Formula & Space group & measured & Theory & Remark & Result \\
\hline
C$_{3}$Ta$_{2}$V & P$\bar{3}$m1 & - & r²SCAN & - & largest site-resolved magnetic moment 0.69 Bohr magnetons; net magnetization 0.00 T; absolute spin polarisation at the Fermi level 0.00 %; lowest energy among non-FM spin configurations, referenced to FM -26 meV per magnetic atom \\
Sr2HoIrO6 & C2/m & - & r²SCAN & 4f moments left out & largest site-resolved magnetic moment 0.87 Bohr magnetons; net magnetization 0.17 T; absolute spin polarisation at the Fermi level 100 %; lowest energy among non-FM spin configurations, referenced to FM 29 meV per magnetic atom \\
trigonal iron thiogallate & - & - & r2SCAN+rVV10 & - & largest site-resolved magnetic moment 3.43 Bohr magnetons; net magnetization 0.00 T; lowest energy among non-FM spin configurations, referenced to FM -10 meV per magnetic atom \\
heideite (FeS$_{4}$Ti$_{2}$) & - & - & r²SCAN & - & largest site-resolved magnetic moment 3.06 Bohr magnetons; net magnetization 0.00 T; absolute spin polarisation at the Fermi level 0.00 %; lowest energy among non-FM spin configurations, referenced to FM -90 meV per magnetic atom \\
NiAs-type titanium monoantimonide & P6$_{3}$/mmc & - & r²SCAN & the magnetic order is undecided & largest site-resolved magnetic moment 0.31 Bohr magnetons; net magnetization 0.00 T; absolute spin polarisation at the Fermi level 0.00 %; lowest energy among non-FM spin configurations, referenced to FM -2 meV per magnetic atom \\
AlCoSc & Amm2 & - & r²SCAN & the magnetic order is undecided & largest site-resolved magnetic moment 1.68 Bohr magnetons; net magnetization 0.00 T; absolute spin polarisation at the Fermi level 0.00 %; lowest energy among non-FM spin configurations, referenced to FM -1 meV per magnetic atom \\
Ba$_{4}$Ir$_{3}$O$_{10}$ & P2$_{1}$/c & - & r²SCAN & the magnetic order is undecided & largest site-resolved magnetic moment 0.20 Bohr magnetons; net magnetization 0.05 T; absolute spin polarisation at the Fermi level 94 %; lowest energy among non-FM spin configurations, referenced to FM -1 meV per magnetic atom \\
Ca32Ti7MoN32 & P1 & - & r2SCANh & the magnetic order is undecided & largest site-resolved magnetic moment 0.05 Bohr magnetons; net magnetization 0.02 T \\
Co$_{2}$Ga$_{3}$Sc & Cmcm & - & r2SCAN+rVV10 & the magnetic order is undecided & largest site-resolved magnetic moment 0.60 Bohr magnetons; net magnetization 0.00 T; absolute spin polarisation at the Fermi level 0.00 %; lowest energy among non-FM spin configurations, referenced to FM -3 meV per magnetic atom \\
FeSi$_{2}$Ti$_{2}$ & C2/m & - & r²SCAN & - & largest site-resolved magnetic moment 1.09 Bohr magnetons; net magnetization 0.00 T; absolute spin polarisation at the Fermi level 0.00 %; lowest energy among non-FM spin configurations, referenced to FM -22 meV per magnetic atom \\
VTeS & C2/m & - & r2SCAN+rVV10 & the magnetic order is undecided & largest site-resolved magnetic moment 1.33 Bohr magnetons; net magnetization 0.00 T; absolute spin polarisation at the Fermi level 0.00 %; lowest energy among non-FM spin configurations, referenced to FM -1 meV per magnetic atom \\
CGaY$_{2}$ & P6$_{3}$/mmc & - & r²SCAN & - & largest site-resolved magnetic moment 0.09 Bohr magnetons; net magnetization 0.04 T; absolute spin polarisation at the Fermi level 76 % \\
Ga$_{3}$NiV$_{12}$ & Pmmm & - & r²SCAN & the magnetic order is undecided & largest site-resolved magnetic moment 0.84 Bohr magnetons; net magnetization 0.00 T; absolute spin polarisation at the Fermi level 0.00 % \\
Al$_{15}$O$_{48}$RuY$_{16}$ & P$\bar{1}$ & - & r2SCAN0 & the magnetic order is undecided & largest site-resolved magnetic moment 0.64 Bohr magnetons; net magnetization 0.01 T \\
CoCO3 & R-3c & saturation magnetisation 0.0603 T (in the basal plane, spontaneous weak ferromagnetic moment of canted antiferromagnet, not sublattice saturation) & r2SCAN+U & - & largest site-resolved magnetic moment 2.64 Bohr magnetons; net magnetization 0.00 T; lowest energy among non-FM spin configurations, referenced to FM -6 meV per magnetic atom \\
O$_{8}$V$_{3}$Zn$_{2}$ & P31c & - & r2SCAN+U & the magnetic order is undecided & largest site-resolved magnetic moment 0.77 Bohr magnetons; net magnetization 0.25 T; lowest energy among non-FM spin configurations, referenced to FM 0.0 meV per magnetic atom \\